Calculated properties

Crystal	Symmetry	Case	Method	Ionization potential [eV]
(010) Sr₂ZnGeN surface	P2₁/m, monoclinic	3.8 Å thick film	HISS	2.67